Calculated properties

According to r²SCAN, monoclinic CaSn(AsO$_{4}$)$_{2}$ [C2/m] has a second-order elastic constant C$_{46}$ of -8.9 GPa.